Calculated properties

We ran HSEsol on Fe4TeSeO12 (Cmmm) and found that its maximum local spin moment is 0.889 μ_B.
When Si2GeO6 (C222) (+0.75% biaxial strain in the (001) plane) is calculated with HSE06@PBE, the calculated electronic band gap is 6.55 eV.
When ordered Cd0.5Hg0.5S (P-4m2) is calculated with LDA, the average volume per atom is 24.3 Å³/atom.
When titanium monosilicide (TiSi) (Cmmm) (-3.6% uniaxial strain along [001]) is calculated with PBE, the mean density of states in a window of roughly ±0.2 eV centred on EF is 0.636 states/eV per atom, the mean magnitude of the group velocity on the Fermi surface is 4.190 10⁵ m/s and the stress along the uniaxial loading direction (positive for tension) is -5.853 GPa.